Calculated properties

AlN:Zn,Zr (8.33 and 8.33 cat%, respectively), layered hexagonal structure with the layers fixed flat, lattice-matched in plane to wurtzite (0001), biaxially strained by +3%, one SQS supercell (Al$_{40}$Zn$_4$Zr$_4$N$_{48}$) by r²SCAN+rVV10 → effective CN of Al 4.0, average first-shell bond length of Al 1.902 angstrom, effective CN of Zn 4.2, average first-shell bond length of Zn 2.027 angstrom, effective CN of Zr 4.5, average first-shell bond length of Zr 2.061 angstrom
P21/c ZrO$_2$ co-doped with 3.12% Al on the cation sublattice and 1.56% H on the anion sublattice, fully relaxed Zr$_{31}$AlO$_{63}$H supercell, one special quasi-random structure by r²SCAN+rVV10 → effective CN of Al 4.9, average first-shell bond length of Al 1.904 angstrom, effective CN of Zr 6.7, average first-shell bond length of Zr 2.138 angstrom, effective CN of O 3.4, average first-shell bond length of O 2.131 angstrom
layered hexagonal (held flat) AlN with Zn on 16.7% of the cation sites and Hf on 16.7% of the cation sites, clamped to the wurtzite phase's (0001) plane at -3% biaxial strain, one quasi-random Al32Zn8Hf8N48 cell by r²SCAN+rVV10 → effective CN of Al 3.3, average first-shell bond length of Al 1.794 angstrom, effective CN of Zn 3.2, average first-shell bond length of Zn 1.907 angstrom, effective CN of Hf 4.0, average first-shell bond length of Hf 2.021 angstrom
silicon-doped, cation-deficient AlN, hexagonal BN-like polymorph with planarity enforced, 6.25% dopant and 2.08% compensating vacancies on cation sites, lattice-matched in plane to wurtzite (0001), biaxially strained by 0%, one SQS supercell (Al$_{44}$Si$_3$N$_{48}$) by r²SCAN+rVV10 → effective CN of Al 3.6, average first-shell bond length of Al 1.823 angstrom, effective CN of Si 3.6, average first-shell bond length of Si 1.715 angstrom, effective CN of N 3.5, average first-shell bond length of N 1.815 angstrom
AlN:Zn,Zr (16.7 and 16.7 cat%, respectively), layered hexagonal structure with the layers fixed flat, lattice-matched in plane to wurtzite (0001), biaxially strained by -3%, one SQS supercell (Al$_{32}$Zn$_8$Zr$_8$N$_{48}$) by r²SCAN+rVV10 → effective CN of Al 3.3, average first-shell bond length of Al 1.796 angstrom, effective CN of Zn 3.2, average first-shell bond length of Zn 1.907 angstrom, effective CN of Zr 3.9, average first-shell bond length of Zr 2.027 angstrom
monoclinic (P21/c) ZrO2 with Al on 6.25% of the cation sites and H on 3.12% of the anion sites, stress-free, one quasi-random Zr30Al2O62H2 cell by r²SCAN+rVV10 → effective CN of Al 5.3, average first-shell bond length of Al 1.935 angstrom, effective CN of Zr 6.7, average first-shell bond length of Zr 2.134 angstrom, effective CN of O 3.4, average first-shell bond length of O 2.123 angstrom
HfO$_2$ + 6.25 at.% Al + 6.25 at.% P (cation basis), orthorhombic Pbca, antipolar, fully relaxed Hf$_{28}$Al$_2$P$_2$O$_{64}$ supercell, one special quasi-random structure by r²SCAN+rVV10 → effective CN of Al 4.9, average first-shell bond length of Al 1.919 angstrom, effective CN of Hf 6.6, average first-shell bond length of Hf 2.123 angstrom, effective CN of P 4.0, average first-shell bond length of P 1.562 angstrom